Calculated properties

At the PBEsol+D3(BJ) level, orthorhombic ordered ZnS0.25Se0.5Te0.25 in Amm2 shows a hole effective mass m_h* harmonically averaged over directions of 0.217 m0. According to PBEsol+D3(BJ), monoclinic GaAlSSe2 in Cc has a hole effective mass m_h* harmonically averaged over directions of 0.574 m0. At the r²SCAN level, tetragonal ordered Ga0.2Al0.8As0.8Sb0.2 in I-4m2 shows a hole effective mass m_h* harmonically averaged over directions of 0.236 m0. At the PBEsol level, rhombohedral Li4ZnN2 in R-3m shows a hole effective mass m_h* harmonically averaged over directions of 1.190 m0, a Hill-averaged shear modulus G_H of 47.02 GPa, an E_VRH of 115.1 GPa, a C11 of 128.0 GPa and a C12 of 25.10 GPa. According to r²SCAN, monoclinic Sr2BiSbO4BrCl in Pm has a hole effective mass m_h* harmonically averaged over directions of 1.502 m0 and an E_mix (ref. Sr2Sb2O4BrCl and Sr2Bi2O4BrCl, both Pm) of -1.557 meV atom⁻¹. At the BEEF-vdW level, monoclinic TlInCl6 in C2 (remark: doubtful) shows a hole effective mass m_h* harmonically averaged over directions of 3.112 m0. At the PBEsol level, chalcopyrite LiGaTe2 shows a hole effective mass m_h* harmonically averaged over directions of 0.332 m0. At the LDA level, a free-standing 2D crystal of monoclinic YGaI4 in C2/m (2 ML) shows a hole effective mass m_h* harmonically averaged over directions of 0.437 m0. According to PBEsol, tetragonal FrLiMgTe2 in I-4m2 has a hole effective mass m_h* harmonically averaged over directions of 1.911 m0, a Hill-averaged shear modulus G_H of 12.76 GPa, an E_VRH of 31.54 GPa, a C11 of 42.53 GPa and a C12 of 8.88 GPa. According to LDA, Cs2ZnSnTe4 in I-42m has a hole effective mass m_h* harmonically averaged over directions of 0.447 m0, a Hill-averaged shear modulus G_H of 11.13 GPa, an E_VRH of 28.60 GPa, a C11 of 36.19 GPa, a C12 of 14.81 GPa and a C13 of 10.63 GPa. At the PBEsol level, KLi7O4 in P-43m shows a hole effective mass m_h* harmonically averaged over directions of 3.138 m0 and an ω_max(Γ) of the simulation cell of 614.5 cm^-1. According to r²SCAN, K5AuI4 in I4/mmm has a hole effective mass m_h* harmonically averaged over directions of 7.889 m0. According to PBEsol, triclinic Zn4Hf3SnO12 in P-1 (remark: doubtful) has a hole effective mass m_h* harmonically averaged over directions of 1.027 m0. According to r2SCAN+rVV10, rhombohedral Rb2MnHgCl6 in R-3 (remark: not the ground state; doubtful) has a hole effective mass m_h* harmonically averaged over directions of 0.639 m0. At the r2SCAN+D3(BJ) level, a free-standing 2D crystal of triclinic NbSeSI2 in P-1 (1L) (remark: doubtful) shows a hole effective mass m_h* harmonically averaged over directions of 1.572 m0. At the TASK level, a free-standing 2D crystal of rhombohedral SiC in R3m (1L) shows a hole effective mass m_h* harmonically averaged over directions of 0.479 m0. At the PBEsol level, Al2GeS in I-42d shows a hole effective mass m_h* harmonically averaged over directions of 0.534 m0, a Hill-averaged shear modulus G_H of 32.26 GPa, an E_VRH of 83.25 GPa, a C11 of 91.22 GPa and a C12 of 55.75 GPa. According to r²SCAN, orthorhombic Sr2CdPAs in Cmc21 has a hole effective mass m_h* harmonically averaged over directions of 0.351 m0. According to PBEsol, tetragonal SrLa2S2F4 in I4/mmm has a hole effective mass m_h* harmonically averaged over directions of 0.626 m0, a Hill-averaged shear modulus G_H of 46.85 GPa, an E_VRH of 120.3 GPa, a C11 of 157.1 GPa and a C12 of 58.52 GPa. At the PBEsol level, tetragonal BeAg2SiSe4 in I-4 shows a hole effective mass m_h* harmonically averaged over directions of 0.336 m0, a Hill-averaged shear modulus G_H of 20.05 GPa, an E_VRH of 54.60 GPa, a C11 of 91.03 GPa, a C12 of 58.50 GPa and a C13 of 55.68 GPa. At the HSE06+D3(BJ) level, a free-standing 2D crystal of rhombohedral Sb2S2Te in R3m (2 ML) (remark: doubtful) shows a hole effective mass m_h* harmonically averaged over directions of 0.443 m0. At the r²SCAN level, tetragonal Mg7PbS4Se2Te2 in I4mm shows a hole effective mass m_h* harmonically averaged over directions of 0.200 m0 and an E_mix (ref. Pb4S2SeTe and Mg4S2SeTe, both P4mm) of 53.43 meV atom⁻¹. At the r2SCAN+D4 level, a free-standing 2D crystal of trigonal BSe in P-3m1 (1L) shows a hole effective mass m_h* harmonically averaged over directions of 4.711 m0. At the r2SCAN+rVV10 level, tetragonal MoOCl4 in I4 (remark: doubtful) shows a hole effective mass m_h* harmonically averaged over directions of 6.476 m0.